First-principles data

tetragonal MgIrPd2B (P4/mmm, no. 123) was studied in DFT-r2SCAN, where its Fermi-level density of states equals 0.095 per eV per atom.
Within DFT-r2SCAN, orthorhombic NbAl2 (Cmcm, no. 63) is found to have a Fermi-level density of states of 0.30 per eV per atom.
monoclinic WRhPt3 (C2/c, no. 15) was studied in DFT-r2SCAN, where its Fermi-level density of states equals 0.84 per eV per atom.
Within DFT-r2SCAN, orthorhombic TaMnSi (Pnma, no. 62) is found to have a Fermi-level density of states of 0.25 per eV per atom.
monoclinic CuAu2Sn4 (C2/m, no. 12) was studied in DFT-r2SCAN, where its Fermi-level density of states equals 0.37 per eV per atom.
Within DFT-r2SCAN, Ti3AlC4 (Pm-3m) is found to have a Fermi-level density of states of 0.35 per eV per atom.
tetragonal Ca2Au3GaAl4 (P-4m2, no. 115) was studied in DFT-r2SCAN, where its Fermi-level density of states equals 0.41 per eV per atom.
Hf3ZrSi4 (Pm) was studied in DFT-r2SCAN, where its Fermi-level density of states equals 0.20 per eV per atom.
orthorhombic SrCoGa2 (Cmcm, no. 63) was studied in DFT-r2SCAN, where its Fermi-level density of states equals 0.52 per eV per atom.
triclinic Sr2C2I (P-1, no. 2) was studied in r2SCAN+rVV10, where its Fermi-level density of states equals 0.24 per eV per atom.
Within DFT-r2SCAN, Ti4MoN4 (I4/m) is found to have a Fermi-level density of states of 0.29 per eV per atom.
Within DFT-r2SCAN, cubic MgPdZn4 (F-43m, no. 216) is found to have a Fermi-level density of states of 0.18 per eV per atom.